Task: estimate the r²SCAN+rVV10 result for one H2 molecule in vitreous SnO2 (at one cell's bottleneck, in a ring of 4 Sn and 4 O atoms, centred 1.6 Å from the nearest atom of the undisturbed glass, closest contact H to O 1.79 Å) (remark: a learned potential made the glass; for the intact gas, which may also react with the glass).
Answer: hop length d over the migration barrier 3.5 Å, largest net host-atom displacement for the hop across the barrier 0.7 Å, ΔE‡ for that one hop from the shallower to the deeper site (coarser settings) 0.92 eV and ΔE‡ for that one hop from the deeper to the shallower site (coarser settings) 2.02 eV

Q: What does ωB97M-V//r²SCAN+rVV10 give for the etch reaction InF3(s) + CH3CN(g) → InF3(CH3CN)(g) of bulk InF3 (R-3c) (remark: only r2SCAN+rVV10 has a lab check's verdict)?
A: The overall energy of reaction per atom etched is 2.35 eV.

Q: What does HSE06 hybrid DFT give for Al-site Ru in aluminum nitride (charge -1, spin 1, about C3v symmetry, nucleus: N with 3 Al at 1.82 to 1.85 Å and 1 Ru at 2.12 Å, 2.12 Å from the atom with the most spin, mean of 3 alike) (remark: the ground state is unsure)?
A: The site-projected net spin of p character (PAW sphere) is 0.047 electrons.

Q: What does optB88-vdW//rev-vdW-DF2 give for the reaction (Cp)* → cyclo[CCHCHCHCH]* + H* on Al/Cu-terminated η2-CuAl(001) (axes b < c < a) (remark: the same calculation in rev-vdW-DF2 missed its lab check)?
A: The barrier height from the adsorbed reactant to the transition state is 1.41 eV.

Task: estimate the LDA on r²SCAN+rVV10 geometries result for c-CeO2(111) (fluorite, Fm-3m, free-standing slab, 6 cation layers) (1×2, bare, 1 Zr for Ce per cell (102 Å²), dopants in the middle layers of the film) (remark: not checked against measurements).
Answer: solution energy (taking up monoclinic ZrO2 and giving off fluorite CeO2) 0.612 eV per Zr and magnitude of the change in the vacuum-level step ΔE_vac due to doping 0.00 eV

Task: estimate the harmonic transition-state theory on optB88-vdW//rev-vdW-DF2 result for the reaction cyclo[CH2CH2CH2CH2CH2CH2]* → cyclo[CH2CH2CH2CH2CH2CH]* + H* on Si/Ti-terminated C54-TiSi2(131) (axes a < b < c) (remark: the same calculation in rev-vdW-DF2 missed its lab check on barriers).
Answer: decadic logarithm of the forward rate coefficient in s⁻¹ at 200 °C 4.0, decadic logarithm of the forward rate coefficient in s⁻¹ at 300 °C 5.5, decadic logarithm of the forward rate coefficient in s⁻¹ at 400 °C 6.5, log10 of the reverse rate constant in s⁻¹ at 300 °C, per site at unit coverages 7.7 and reactive sticking coefficient at 300 °C (log10) -2.9

Q: What does optB86b-vdW on r²SCAN geometries give for vacancy-assisted Au migration in vanadium nitride (P-6m2) (V-site substitutional–vacancy pair, vacancy also on the V site) (remark: the same calculation in r2SCAN missed its lab check; a structure wasn't relaxed in its final electronic state)?
A: The activation energy of diffusion at a fixed vacancy concentration is 2.36 eV.

Q: What does r²SCAN+rVV10 give for initially bare rutile TiO2(110), after replacing 1.7 O per nm² by S (in-plane supercell area: 1.15 nm2) (remark: sensitive to the slab's thickness)?
A: The VBM of the upper half of the slab vs. vacuum is -7.47 eV and the conduction band edge of the slab's upper half on the absolute (vacuum) scale is -5.42 eV.

Task: estimate the LC-ωPBE-D3(BJ)/SMD//B3LYP-D4 result for the Si-O bond-breaking step in wet etching of SiO2 (modeled by the SiF3-OSi(OH)3 cluster) by liquid water (microsolvated by 4 additional waters, in pure water, associative channel) (remark: this method missed its lab check).
Answer: activation free energy at 25 °C (largest rise from the reactants or any earlier minimum) 40.2 kJ/mol and log₁₀(k_TST/s⁻¹) per bond (pure H₂O, 25 °C) 5.7

Task: estimate the HSE06 hybrid DFT result for a Mg interstitial in ordered GeSe0.75S0.25 (P-1) (atomically ordered alloy) (remark: a further charge may be stable; a lower state may be missing; the guest may have taken a host atom's site; this method missed its lab check).
Answer: lowest stable charge state 0.00 e

Q: What does r²SCAN+rVV10 give for the clean m-WO3(001) surface with an adsorbed Co_3 cluster (most favorable adsorption geometry found, cluster unreacted with the surface) (remark: this method missed its lab check; may include a change of the surface itself; the reference is hcp Co, though this method puts fcc lower)?
A: The energy per atom relative to the bulk metal is 1.21 eV.

Task: estimate the RPBE-D3//r²SCAN+rVV10 result for bare m-HfO2(001) with adsorbed N2 (adsorbed without dissociation, 0.95/nm²) (remark: the surface is metastable, as it has a lower form).
Answer: adsorbate binding energy Eb (more negative = stronger binding) -0.21 eV

Q: What does TASK on r²SCAN geometries give for heavily indium-doped 4H-SiC (P6_3mc) with 0.781% carbon-site substitution (3.8×10²⁰ cm⁻³) (neutral dopant in a periodic supercell, hexagonal site with 4 Si neighbors, undoped r2SCAN lattice parameters, 3m site symmetry, without SOC) (remark: not checked against measurements; another form is close in energy, and other methods may prefer it)?
A: The calculated doping-induced band gap change between the host-like band edges is 0.040 eV.

Q: What does r²SCAN ΔSCF on r²SCAN+rVV10 geometries give for an O atom (bonded to O, and to Ga of the surface) of intact adsorbed O2 on clean GaN(10-10) (adsorption density 1.01 nm⁻²) (remark: not checked against measurements)?
A: The initial-state term of ΔEB(O 1s) relative to O attached to 2 H in H2O gas is 0.24 eV.

Task: estimate the r2SCAN meta-GGA result for the 13 O atoms (those within 4 Å of the defect) at an O vacancy (charge +2; the missing O was bonded to 2 In and 2 Zn; nearest metals Zn at 2.2 Å, In at 2.5 Å, Zn at 2.6 Å, In at 2.7 Å and Zn at 3.6 Å) in amorphous In-Ga-Zn-O (In:Ga:Zn = 3:1:1) (remark: not checked against measurements; a learned potential made the glass; without the cell's charged background, about 0.2 eV higher per unit of positive charge).
Answer: initial-state contribution to the mean oxygen 1s binding-energy shift from the same atoms in the absence of the defect 0.23 eV

Q: What does r2SCAN meta-GGA give for the F-P pair (F_O–P_Si) in sinoite (disilicon dinitride oxide) (charge -2, C1 symmetry, atom: the defect's F, with 1 Si as neighbours)?
A: The ωE (stiffest axis, all other atoms clamped) is 726 1/cm, the middle principal Einstein frequency of the atom with the rest of the lattice held fixed is 228 1/cm and the Einstein-oscillator wavenumber ν̃_E for one atom vibrating along its axis of smallest force constant in an otherwise rigid lattice is 203 1/cm.

Q: What does B3LYP-D4/C-PCM give for the first intermediate in the aqueous cleavage of the Si-N bond of Si(OSiH3)3-NHSiH3 (a cluster model of silicon oxynitride) by water (helped by NH3) (3 further explicit waters, etchant at 1 mol/L, associative path; at this point: adduct)?
A: The silicon–nitrogen separation along the bond to the leaving group is 1.724 Å.

Task: estimate the r²SCAN+rVV10 result for a ferroelectric Pca2_1 HfO2(001) film sandwiched between W(110) electrodes under short-circuit conditions (8 cation planes thick, bcc W strained to fit the film, abrupt single-domain model, polarization counted from cubic fluorite, with 1/2 O added for each outermost cation at its top interface, polarized away from the top interface, at the interface that the polarization points toward) (remark: not checked against measurements).
Answer: distance along the interface normal from the film's last cations to the 1st electrode layer 2.55 Å, rumpling of the electrode's first atomic plane 0.35 Å, σ_Bader (electrode half next to the interface) -0.11 e/nm², mean Bader charge on the outermost oxygen atoms of the film -1.26 e and greatest out-of-plane protrusion of the film's O atoms past its interfacial cation layer 0.86 Å

Q: What does harmonic transition-state theory on optB88-vdW//rev-vdW-DF2 give for Co(CO)3(NO)* → Co(CO)3* + NO* on Co/Si-terminated CoSi(100) with 13.7 Si/nm² preadsorbed (periodic surface cell of 1.17 square nanometres) (remark: the same calculation in rev-vdW-DF2 missed its lab check on clean surfaces' barriers; the surface itself rearranges; may be too fast, as any rise to the separated fragments isn't counted)?
A: The reactive sticking coefficient at 300 °C (log10) is 0.0.

Task: estimate the r²SCAN on HSE06 geometries result for the As-F pair (As_Si–F_C) in 4H-silicon carbide (4H polytype, charge +1, spin 1/2, on the hexagonal site of Si and the quasi-cubic site of C, about C1 symmetry, nucleus: C with 3 Si at 1.87 to 1.89 Å and 1 As at 2.00 Å, 4.96 Å from the atom with the most spin).
Answer: net spin within the atom's Voronoi cell 0.056 electrons

Q: What does ωB97M-V/SMD//B3LYP-D4 give for the aqueous cleavage of the Si-Si bond of SiH(OSiH3)2-SiH3 (a cluster model of silicon's native oxide) by water (helped by NH3) (3 further explicit waters, etchant at 1 mol/L, associative path) (remark: this method missed its lab check)?
A: The gas-phase electronic energy component of the Gibbs free energy of activation at 25 °C is 7.1 kJ/mol, the implicit solvation contribution to the free energy barrier at 25 °C is -19.4 kJ/mol, the vibrational zero-point term in the activation Gibbs energy at T = 25 °C is 3.7 kJ/mol, the ΔH‡_thermal (25 °C, excl. ZPE) is -2.6 kJ/mol and the entropic contribution (−TΔS‡) to the Gibbs free energy of activation at 25 °C is 62.8 kJ/mol.

Task: estimate the r2SCAN meta-GGA result for the Cu-O pair (Cu on Co's site and interstitial O) in cobalt (Fm-3m) (108-site supercell, pair separation 2.00 Å, 4 common host neighbors, O coordinated by 5 Co).
Answer: change in relaxation volume upon pair formation 0.2 Å^3, max. displacement of a matrix atom 0.20 Å, Bader charge on Cu 0.04 e, d_min(Cu-Co) 2.42 Å, off-centre shift of copper relative to its lattice site 0.17 Å and Bader charge on O -1.16 e

Q: What does DLPNO-CCSD(T)/CBS//B3LYP-D4 plus ωB97M-V/SMD solvation give for the aqueous SiH(OH)2-SiH3 + H2O reaction assisted by NH3 (Si–Si cleavage in a cluster model of silicon) (associative pathway, 3 additional explicit waters, etchant concentration 1 mol/L) (remark: this method missed its lab check; in ωB97M-V/SMD it lies below a neighboring minimum, so is no barrier from that side)?
A: The activation free energy from the separated reactants to the first transition state (Si–O bond formation) at 25 °C is 49.8 kJ/mol and the G_rel of the 2nd TS (H transfer, 25 °C, reference: reactants at infinite separation) is 57.8 kJ/mol.

Q: What does r²SCAN-D4/SMD//B3LYP-D4 give for the solution-phase reaction H2O2 + Al(OH)2(AsH2)(H2O) → H2O + Al(OH)2(OAsH2)(H2O) (solvent: water) (purely implicit solvation in pure water, undissociated molecules at 1 M) (remark: checked against only a few measurements)?
A: The free energy of reaction ΔGr (T = 25 °C) is -382.8 kJ/mol.